Computed values

Within rev-vdW-DF2, CH3CO* dissociation to CH3C* + O* at the (10-15) surface of ruthenium is found to have a C-O distance in the transition state (breaking bond) of 1.77 Å, a magnitude of the transition state's imaginary frequency (rigid slab) of 445 cm-1, a net Bader charge on the adsorbate in the transition state of -0.93 e and a zero-point correction to the forward barrier of -0.05 eV.

the first intermediate in the aqueous cleavage of the Si-O bond of Si(OH)2F-OSiH3 (a cluster model of SiO2) by H2PO4⁻ (3 further explicit waters, etchant at 1 mol/L, associative path; at this point: adduct) was studied in B3LYP-D4/C-PCM, where its Si-O distance (bond to the leaving group) equals 1.660 Å.

Within ωB97M-V//r2SCAN+rVV10, the reaction O-H* + AlMe3 → O-AlMe2* + CH4 (first ligand exchange) on α-cristobalite SiO2(101) with 4.9 single silanols per nm² (1.63 nm² cell) (remark: r2SCAN+rVV10 missed its lab check on barriers) is found to have an activation barrier (from the adsorbed state) of 0.62 eV, a transition-state energy (relative to the separated reactants) of -0.44 eV and a reverse barrier (from the adsorbed products) of 2.16 eV.

Within ωB97X-D3(BJ), gaseous GaMe3(PMe3)⁺ (doublet, cation of: trimethyl(trimethylphosphine)gallium) is found to have a Hirshfeld charge on the Ga atom of 0.43 e, a least positive Hirshfeld charge on one methyl ligand of -0.09 e, a most positive Hirshfeld charge on one methyl ligand of 0.21 e, a Hirshfeld charge on the trimethylphosphine ligand of 0.55 e, a Hirshfeld spin population on the Ga atom of 0.12 and a lowest Hirshfeld spin population on one methyl ligand of 0.04.

Within r2SCAN+rVV10, gallium-doped wurtzite Al0.83Sc0.17N (33.3% of cation sites) (fully relaxed, single Al24Ga16Sc8N48 SQS, single domain) (remark: this method missed its lab check) is found to have a piezoelectric constant d33 of 7.6 pm/V, a piezoelectric constant d31 of -3.2 pm/V, a piezoelectric constant d15 of -3.2 pm/V and a piezoelectric constant d33,f of a clamped film (along c) of 5.14 pm/V.

A Zn atom (neighbours O at 1.93, 2.01, 2.05 and 2.06 Å; H at 1.73 Å; nearest metal Zn at 2.97 Å; 1.73 Å from the defect) at interstitial H (charge 0; as H on metal; nearest metals Zn at 1.7 Å, Zn at 2.0 Å, Ga at 3.0 Å, Ga at 3.1 Å and Ga at 3.1 Å) in gallium zinc oxide (amorphous, 1 Ga per 1 Zn) was studied in DFT (r2SCAN) (remark: a learned potential made the glass; the isotropic part lacks core polarization; this form is never the stable one in HSE06), where its isotropic ⁶⁷Zn hyperfine coupling equals -6.0 MHz, its principal ⁶⁷Zn hyperfine value (smallest in size) equals -5.6 MHz, its principal ⁶⁷Zn hyperfine value (middle in size) equals 14.8 MHz and its principal ⁶⁷Zn hyperfine value (largest in size) equals -27.2 MHz.

A Mg atom (bonded to 4 C, and to 2 N and Al of the surface) of intact adsorbed MgCp2 on bare AlN(10-10) (coverage 1.08 per nm²) was studied in r2SCAN on r2SCAN+rVV10 geometries (remark: partly dissociated, with a bond stretched by over 18%), where its Bader charge of Mg (ground state) equals 1.65 e, its Bader charge of Mg (with the core hole, counting its charge) equals 2.10 e and its adsorbate's gain of Bader electrons with the core hole (which overstates the charge transfer) equals 0.30.

Within r2SCAN+rVV10, perovskite SrTiO3:Ba (1 Ba_Sr per 4 f.u.) ((001) epilayer with -1% biaxial strain, sp. gr. P4mm, pseudocubic a ≤ b) (remark: not checked against measurements; for one orientation of the dopants) is found to have a lattice constant a of 3.885 Å, a lattice constant b of 3.885 Å, a lattice constant c of 3.969 Å, a volume per formula unit of 59.90 Å³ and a mean bond angle at the anions that join octahedra of 175.7 degrees.

Within ωB97M-V//r2SCAN+rVV10, the reaction GeH4(g) + H* → GeH3* + H2(g) (exchange with a surface group; the molecule's H atom bonds to the surface group's H atom, and the rest of the molecule stays on the surface) at a surface Ga atom on hydrogen-covered GaN(0001) (three out of four top-layer atoms carry H, 1.05 nm² simulation cell) (remark: not checked against measurements) is found to have an activation barrier (from the adsorbed state) of 1.50 eV, a transition-state energy (relative to the separated reactants) of 0.84 eV and a reverse barrier (from the adsorbed products) of 1.51 eV.

Within DFT (r2SCAN), a Zn atom (neighbours O at 1.97, 2.04, 2.05, 2.13 and 2.36 Å; nearest metal Zn at 2.69 Å) in amorphous InGaZnO_x (In/Ga/Zn molar ratio 1/1/4) (undefected host, quenched structure no. 4) (remark: not checked against measurements; a learned potential made the glass) is found to have an initial-state Zn 1s binding-energy shift (relative to its element's mean in the defect-free film) of 0.39 eV.

the deprotonation of [Sn(C2H3N3)(H2O)3]²⁺ in water to give [Sn(C2H3N3)(OH)(H2O)2]⁺ and H⁺ (ligand, in any protonation state: 1,2,4-triazole) was studied in ωB97M-V/SMD//B3LYP-D4 with no outer waters and a literature proton hydration energy (remark: this method missed its lab check; the method's mean absolute error on like measurements is 4.1 log units), where its pKa at 25 °C equals -0.9 and its standard Gibbs energy of reaction at 25 °C equals -5.0 kJ/mol.

Within ωB97X-D3(BJ), gaseous MoI4⁻ (quartet, anion of: molybdenum tetraiodide) is found to have a shortest Mo-I distance (center to ligand) of 2.604 Å, a longest Mo-I distance (center to ligand) of 2.657 Å, a smallest I-Mo-I angle of 101 degrees and a largest I-Mo-I angle of 141 degrees.